Computed values

CGa₄Cl₆O (R3m, No. 160), 1 GPa by LDA → calculated electronic band gap 2.4 eV